r2SCAN meta-GGA gives a (0001)-oriented surface of HfTi6Sn4 (R-3m) (terminated by Sn over 3 Ti) a moment within spheres of topmost atoms (Ti) of 0.93 μB.